Computed values

* Li3SbTe3S in R3m: PBEsol+SOC (remark: doubtful: the gap is so narrow that the bands may be inverted) hole effective mass mh* harmonically averaged over directions 1.589 m₀
* LuBiAl2O6 in #146: GGA-PBEsol hole effective mass mh* harmonically averaged over directions 1.562 m₀
* rutile ZnF2 in P42/mnm, +1.6% uniaxial strain along [100], other dimensions held: GGA-PBEsol (remark: doubtful) hole effective mass mh* harmonically averaged over directions 3.189 m₀
* InTaO4 in Cmmm, on the lattice of InVO4: GGA-PBE hole effective mass mh* harmonically averaged over directions 1.820 m₀
* Li6MnCl8 in #225: GGA-PBE (remark: doubtful) hole effective mass mh* harmonically averaged over directions 2.198 m₀
* CsCuCl3 in #20: SCAN hole effective mass mh* harmonically averaged over directions 1.687 m₀
* Mg3Cd2O5 in #71, (001)-plane biaxial strain: +3%: GGA-PBEsol hole effective mass mh* harmonically averaged over directions 1.662 m₀, strain energy 15.64 meV per atom, average in-plane stress (σxx + σyy)/2 (tensile > 0) 7.461 GPa
* ZrTi2O6 in C2, +1.5% biaxial strain in the (100) plane: DFT-LDA (remark: doubtful) hole effective mass mh* harmonically averaged over directions 1.694 m₀